Q: What does r2SCAN give for K3MnSe4 (I-43m)?
A: The energy of formation is -1.0 eV/atom.